Calculations on NbTa2C2Si (space group I4mm, tetragonal) with DFT-PBEsol yield a lowest optical phonon frequency at Γ (imaginary shown as negative) of 87.74 cm-1.

Calculations on Al3InN2As2 (space group P3m1, trigonal) (at 5 GPa) with DFT-PBEsol yield a lowest optical phonon frequency at Γ (imaginary shown as negative) of 42.69 cm-1.

Calculations on V2WTaS8 (space group Pmm2, orthorhombic) with r2SCAN+D3(BJ) yield a lowest optical phonon frequency at Γ (imaginary shown as negative) of 26.36 cm-1.

Calculations on In2Ge (space group C2/m) with DFT-PBEsol yield a lowest optical phonon frequency at Γ (imaginary shown as negative) of 34.67 cm-1.

Calculations on WTa4 (space group I4/m, tetragonal) with EAM (force field) yield a lowest optical phonon frequency at Γ (imaginary shown as negative) of 106.8 cm-1.

With DFT-r2SCAN, we obtain for Al3MnTiHf2 (space group P6mm, hexagonal) (remark: doubtful) a lowest optical phonon frequency at Γ (imaginary shown as negative) of 115.8 cm-1.

With DFT (LDA), we obtain for IBr3 (space group P-1, triclinic) a lowest optical phonon frequency at Γ (imaginary shown as negative) of 34.87 cm-1.

With DFT-PBEsol, we obtain for LiSi2P3 (space group Imm2, orthorhombic) (+1.5% shear strain between [001] and [100]) a lowest optical phonon frequency at Γ (imaginary shown as negative) of 77.40 cm-1.

With DFT-PBEsol, we obtain for IrNbGe (space group P-6m2, hexagonal) a lowest optical phonon frequency at Γ (imaginary shown as negative) of 108.4 cm-1, a phonon resistivity ρ_ph perpendicular to c at T = 300 K of 20.12 μΩ-cm, a phonon-limited resistivity along the c axis at 300 K of 30.05 μΩ-cm, an e-ph coupling constant of 0.290 and an electron mean free path at 300 K of 10.53 nm.

With DFT-PBEsol, we obtain for Zr2ZnSi (space group P4/mmm) a lowest optical phonon frequency at Γ (imaginary shown as negative) of 104.7 cm-1.

Calculations on CsCl2 (space group C2/m) with DFT-r2SCAN yield a lowest optical phonon frequency at Γ (imaginary shown as negative) of 21.38 cm-1, a one-third of the trace of the high-frequency dielectric tensor of 2.965 and a long-wavelength index of refraction (isotropic average) of 1.722.

Calculations on α-hafnium (+1% biaxial strain in the (10-10) plane) with HSEsol yield a lowest optical phonon frequency at Γ (imaginary shown as negative) of 49.51 cm-1.

With DFT-PBEsol, we obtain for Li2GeI4 (space group C2/m, monoclinic) a lowest optical phonon frequency at Γ (imaginary shown as negative) of 37.75 cm-1, a one-third of the trace of the high-frequency dielectric tensor of 6.353 and a long-wavelength index of refraction (isotropic average) of 2.520.

With DFT-PBEsol, we obtain for CdP4 (space group P21/c) a lowest optical phonon frequency at Γ (imaginary shown as negative) of 32.59 cm-1, a lattice thermal conductivity (κ_xx + κ_yy + κ_zz)/3 at 300 K of 0.920 W/(m K) and an orientation-averaged phonon thermal conductivity at 300 K for isotopically pure material of 0.921 W/(m K).

Calculations on GaCo2Ru (space group Fm-3m, cubic) (on the lattice of FeCo2Ga) with SOGGA yield a lowest optical phonon frequency at Γ (imaginary shown as negative) of 220.4 cm-1.

With PET-OMat-S (machine-learned potential), we obtain for Zn4HgSe3Te2 (space group Imm2, orthorhombic) a lowest optical phonon frequency at Γ (imaginary shown as negative) of 22.44 cm-1, a lattice thermal conductivity (κ_xx + κ_yy + κ_zz)/3 at 300 K of 2.003 W/(m K) and an orientation-averaged phonon thermal conductivity at 300 K for isotopically pure material of 2.041 W/(m K).